insertion reaction MoCl<sub>5</sub> + SiH<sub>2</sub> → Mo(SiH<sub>2</sub>Cl)Cl<sub>4</sub> in the gas phase | ωB97X-D3(BJ) | Hirshfeld atomic charge q(Mo) in the product: 0.50 e | Hirshfeld atomic charge q(Si) in the product: 0.24 e
normal-density amorphous SiO<sub>2</sub> generated by bond switching, one H2O molecule, at one cell's bottleneck, centred 2.47 Å from the nearest atom of the undisturbed glass, closest contact H to O 1.75 Å | rev-vdW-DF2 on r2SCAN+rVV10 geometries (remark: not checked against measurements; the glass is a bond-switching model; a lower path may be missing) | overall permeation barrier along the optimal minimum-energy path (MEP) through the glass, referenced to the isolated gas species: 0.03 eV | percolation barrier for diffusion through the glass, measured from the deepest site: 0.44 eV